{"formula": "double perovskite Ba2YSbO6", "xc": "B3PW91", "calculated band gap E_g [eV]": 5.90}
{"formula": "Ba2Au4AlGaGe2", "sg": "C222", "xc": "PBEsol", "calculated band gap E_g [eV]": 0.00}
{"formula": "Ca3N2", "sg": "P-3m1, trigonal", "case": "+2.4% biaxial strain in the (10-10) plane, other dimensions held", "experiment": "unstrained Ca3N2 (α, anti-bixbyite, Ia-3): band gap = 1.55 eV", "xc": "AM05", "calculated band gap E_g [eV]": 1.51}
{"formula": "zinc blende AlN", "experiment": "band gap = 5.4 eV (zincblende, 298 K)", "xc": "HSE06", "calculated band gap E_g [eV]": 4.63}